Calculated properties

With r²SCAN+rVV10, we obtain for Au2WSe4 (space group #121) a magnetization M of 0.00 μB per atom.